r²SCAN+rVV10 predicts that the (201) facet of calcium thorium nitride CaTh3N4 (Cmmm) has a work function of 2.32 eV.
r²SCAN predicts that the (001) facet of MnCo5Ga2 intermetallic (I4/mmm) has a work function of 4.53 eV.
r²SCAN predicts that the (211) surface of Sc2Co (I4/mcm) has a work function of 2.96 eV.
r²SCAN+rVV10 gives the (1-10) facet of calcium arsenide CaAs3 (P-1) a work function of 4.80 eV.
r²SCAN predicts that the (211) facet of ThAu2In intermetallic (Fm-3m) has a work function of 3.74 eV.
r²SCAN gives the (10-13) surface of Ti3NbAl2 (P-3m1) a work function of 4.04 eV.
r²SCAN gives the (010) surface of Zr3Co (Cmcm) a work function of 3.79 eV.
r²SCAN gives the (20-1) facet of MnIr5 intermetallic (P2/m) a work function of 5.32 eV.
r²SCAN predicts that B2 CoFe(110) surface has a work function of 4.92 eV.
r²SCAN gives the (111) facet of PaPd2Sn intermetallic (Fm-3m) a work function of 4.42 eV.
r²SCAN predicts that the (11-1) facet of tantalum vanadium carbide TaV5C4 (C2/m) has a work function of 3.64 eV.
r²SCAN predicts that the (151) facet of Hf2Zn3 intermetallic (Cmcm) has a work function of 3.98 eV.
r²SCAN predicts that bcc iron(211) surface (Im-3m) has a work function of 4.03 eV. As measured, Fe (α, Im-3m) has a work function of 4.5 eV (thermionic).
r²SCAN gives the (01-12) facet of manganese iron germanide MnFeGe (P-3m1) a work function of 4.37 eV.
r²SCAN predicts that the (111) surface of FeCoAl2 (P4/mmm) has a work function of 4.67 eV.
r²SCAN predicts that the (001) surface of LiBaN (P42/mmc) has a work function of 2.47 eV.
r²SCAN gives the (221) facet of sodium copper selenide NaCuSe2 (Cccm) a work function of 4.21 eV.
r²SCAN predicts that the (11-20) facet of nickel rhodium silicide NiRh4Si2 (R-3m) has a work function of 4.83 eV.
r²SCAN+rVV10 gives the (0001) surface of MnNb3S6 (P6322) a work function of 4.06 eV.
r²SCAN predicts that the (0001) surface of MgAu3Ga2 (P-3m1) has a work function of 4.57 eV.
r²SCAN gives the (211) facet of ZrWTc2 intermetallic (Fm-3m) a work function of 3.76 eV.
r²SCAN predicts that the (010) facet of Ca2In intermetallic (Pnma) has a work function of 3.21 eV.
r²SCAN+rVV10 predicts that the (113) facet of Fe3Ir8 intermetallic (C2/m) has a work function of 5.32 eV.
r²SCAN predicts that the (102) surface of Cu3Be (P4/mmm) has a work function of 4.98 eV.
r²SCAN gives the (510) facet of Fe3Sn4 intermetallic (C2/m) a work function of 4.30 eV.
r²SCAN predicts that the (10-11) facet of ZrNb7 intermetallic (R-3m) has a work function of 3.44 eV.
r²SCAN gives the (331) facet of MgRh2Sn intermetallic (Fm-3m) a work function of 4.15 eV.
r²SCAN gives the (105) surface of WFe2 (I4/mmm) a work function of 4.36 eV.
r²SCAN gives the (201) facet of CaNi3Zn2 intermetallic (Cmmm) (spin polarisation off) a work function of 3.89 eV.
r²SCAN gives the (301) facet of titanium tantalum niobium carbide Ti2Ta2NbC5 (C2/m) a work function of 3.59 eV.
PBEsol predicts that the (10-14) surface of CaTaN2 (R-3m) has a work function of 2.14 eV.
r²SCAN predicts that the (21-31) surface of Ag6MnF12 (R-3) has a work function of 6.53 eV.